DFT results

Task: estimate the a mean-field microkinetic model on r2SCAN+rVV10//rev-vdW-DF2 (worse than guessing on published processes) result for thermal ALD of Ir on Ir(111) from Ir(acac)3, then O3 (doses: 10 Pa for 2 s then 100 Pa for 10 s, with 5 s purges, acac: acetylacetonate) (remark: this model missed its lab check; the model has no sink for the precursor's carbon, so any that stays limits growth; no sign that the precursor is stable; saturation is unsure, as dense layers rebuild the surface).
Answer: high-temperature end of the ALD window for a scan from 50 to 400 °C 400 °C

Task: estimate the rev-vdW-DF2 result for TiHI3* + H* → TiI3* + H2* on Al-terminated Al3Ti(110) (remark: the saddle is only one stage's, and another may be higher; DFT didn't follow the whole path).
Answer: dTS(Ti-H), breaking bond 2.52 Å, r‡(H–H), forming bond 0.77 Å, imaginary frequency of the transition state (magnitude, rigid slab) 268 cm-1, net Bader charge on the adsorbate in the activated complex -0.91 e and change in forward activation energy on including zero-point energy -0.03 eV

Q: What does rev-vdW-DF2 give for Ru(C2H5)(CO)/Ru(0001) (remark: some starts fell apart, so it may be short-lived)?
A: The length of the C–H bond in the adsorbed state is 1.16 Å and the length of the C–O bond in the adsorbed state is 1.24 Å.

Task: estimate the LAK on r2SCAN geometries result for an In atom (neighbours O at 2.10, 2.13, 2.13, 2.16 and 2.27 Å; nearest metal Ga at 3.26 Å; 5.17 Å from the defect) at an O vacancy (charge +1; the missing O was bonded to 1 Ga and 2 Zn; nearest metals Zn at 1.6 Å, Ga at 2.0 Å, Zn at 2.2 Å, Ga at 3.2 Å and In at 3.6 Å) in amorphous In-Ga-Zn oxide (In:Ga:Zn = 1:4:1) (remark: not checked against measurements; a learned potential made the glass; the isotropic part lacks core polarization; this form is never the stable one in HSE06).
Answer: A_iso(¹¹⁵In) 67.5 MHz, ¹¹⁵In HFCC (smallest-magnitude principal component) 64.4 MHz, intermediate-magnitude principal value of the ¹¹⁵In hyperfine tensor 64.8 MHz and largest-magnitude eigenvalue of the In-115 hyperfine matrix 73.3 MHz

Task: estimate the RPBE//r2SCAN+rVV10 result for the reaction H(g) → H(surface) on initially bare Mo(110), after adsorbing 1.2 H per nm² (0.84 nm² cell) (remark: r2SCAN+rVV10 missed its lab check).
Answer: average reaction energy from zero to this coverage -2.87 eV

Q: What does HSE06 hybrid DFT give for the C-N pair (C_O–N_O) in β-gallium oxide (#12) (charge 0, spin 1/2, on the O site with 3 Ga at a mean 1.87 Å and the O site with 3 Ga at a mean 1.87 Å, about Cs symmetry, nucleus: Ga with 5 O at 1.94 to 2.10 Å and 1 N at 2.06 Å, 2.94 Å from the atom with the most spin) (remark: this charge is never the stable one)?
A: The CQ(⁶⁹Ga) is 14.0 MHz, the η is 0.50, the net unpaired spin inside the atomic Voronoi polyhedron is 0.000 electrons, the atomic s spin population ρs (PAW sphere) is -0.001 electrons, the p contribution to the site's PAW-sphere spin magnetisation is -0.001 electrons and the integrated d spin density inside the atomic PAW sphere is 0.001 electrons.

Q: What does PBE0-D3(BJ) give for the gas-phase reaction Co(nacnac)2 → Co(nacnac) + nacnac (nacnac: N,N'-dimethyl-2,4-pentanediiminato)?
A: The d(Co-N) to the leaving ligand in the reactant is 1.955 Å, the summed Wiberg-Mayer bond order to the departing ligand is 0.74, the QTAIM charge of the leaving ligand in the reactant is -0.62 e and the electronic bond dissociation energy without fragment relaxation is 502 kJ/mol.

Q: What does scalar-relativistic r2SCAN give for a two-atom system of uncharged Ar and Ba in free space (best candidate found for the electronic ground state)?
A: The highest occupied molecular orbital energy at a separation of 3.25 Å is -3.01 eV, the highest occupied molecular orbital energy at a separation of 3.5 Å is -3.07 eV, the highest occupied molecular orbital energy at a separation of 3.75 Å is -3.11 eV and the highest occupied molecular orbital energy at a separation of 4 Å is -3.12 eV.

Q: What does PW6B95-D3(BJ)//ωB97X-D3(BJ) give for the gas-phase oxidative addition RhCp + HI → RhHCpI (remark: the same calculation in ωB97M-V missed its lab check on activation energies)?
A: The 298 K activation enthalpy for the triplet channel measured from the separated-reactant asymptote is -65.3 kJ/mol.

Q: What does CCSD(T)-corrected RPA+rSE//r2SCAN+rVV10 give for SiCl4 on 4H-SiC(0001) terminated by one H atom per surface Si atom (intact molecule, surface coverage 1.02 nm^-2) (remark: not checked against measurements; the cluster correction is less sure than usual)?
A: The adsorption energy E_ads (negative = exothermic) is -0.26 eV.

Task: estimate the r2SCAN + SOC + Boltzmann transport with a constant mean free path result for EuGe2-type barium disilicide (relaxed using the r2SCAN functional) (remark: the same calculation in r2SCAN missed its lab check).
Answer: apparent carrier concentration from the magnitude of the mean Hall coefficient at 295 K 5.19 ×10²² cm⁻³ and μ_Hall/ℓ (T = 295 K, MFP ℓ in nm) 0.428 cm² V⁻¹ s⁻¹

Task: estimate the HSE06 hybrid DFT result for MnP-type nickel monosilicide (r2SCAN-relaxed structure, b < a < c).
Answer: (ρ₀λ)_a, constant mean free path 10.8 ×10⁻¹⁶ Ω m², (ρ₀λ)_b, constant mean free path 12.7 ×10⁻¹⁶ Ω m², resistivity–mean free path product for transport along c, constant-λ approximation 14.6 ×10⁻¹⁶ Ω m² and resistivity times electron mean free path (same λ for all states, from the directional mean of the conductivity) 12.5 ×10⁻¹⁶ Ω m²